First-principles data

Compound & Space group & System & Theory & Result \\
\hline
gamma′-Ni3Al & Pm-3m & - & GGA-PBEsol & average volume per atom 10.9 Å³/atom \\
SnPbSe2 (11-20) & R-3m & 6.4 Å thin film & GGA-PBEsol & work function Φ 4.18 eV \\